{"formula": "K2TlVSe4", "sg": "No. 121", "case": "(001) surface, 11.4 Å thick film", "xc": "BEEF-vdW", "ionization potential (IP) [eV]": 5.55}
{"formula": "Cd2Hg3S3Se2", "sg": "No. 44", "case": "(010) surface, 4.2 Å thick film", "xc": "r²SCAN+D3(BJ)-ATM", "ionization potential (IP) [eV]": 5.74}
{"formula": "Pb4Cd2S3Se3", "sg": "No. 12", "case": "(010) surface, 18.5 Å thick film", "xc": "HSE", "ionization potential (IP) [eV]": 4.66}
{"formula": "AcTlI", "case": "neutral iodine vacancy (V(I)) in a sheet, supercell of 24 atoms", "xc": "HSE", "remark": "doubtful", "ionization potential (IP) [eV]": 3.70}
{"formula": "Si (silicon)", "sg": "No. 11", "case": "(010) surface, slab thickness 9.6 Å, H-passivated", "xc": "N12-SX", "ionization potential (IP) [eV]": 5.32}
{"formula": "Ba3Zn2P4", "sg": "C2/m", "case": "(010) surface, 6.5 Å film", "xc": "r²SCAN", "remark": "doubtful: the cells may differ in a second way, such as a distortion that only some of them made, so their differences needn't come from the stated change", "ionization potential (IP) [eV]": 2.85}
{"formula": "MgSnF6 (magnesium hexafluorostannate)", "sg": "No. 148", "case": "(11-20) surface, 13.3 Å thick film", "xc": "HSE", "ionization potential (IP) [eV]": 11.16}
{"formula": "BaSnF6", "sg": "Fm-3m", "case": "(001) surface, 9.1 Å film", "xc": "HSE", "ionization potential (IP) [eV]": 10.60}
{"formula": "LiAs (lithium monoarsenide)", "sg": "No. 14", "case": "(001) surface, 9.4 Å thick film", "xc": "WC", "ionization potential (IP) [eV]": 3.85}
{"formula": "LiScI4", "sg": "C2/m", "case": "sheet, 4 layers", "xc": "MS2", "ionization potential (IP) [eV]": 6.37}
{"formula": "Cd3Se2Te", "sg": "No. 9", "case": "(010) surface, 11.4 Å thick film", "xc": "r²SCAN", "ionization potential (IP) [eV]": 5.78}
{"formula": "MgCN2", "sg": "R-3m", "case": "(11-20) surface, 8.2 Å film", "xc": "GGA-PBEsol", "ionization potential (IP) [eV]": 5.30}